CoCuPd2Sn4 [P3m1] (on the lattice of CoAu2CuSn4) was studied in HISS, where its theoretical band gap equals 0.00 eV.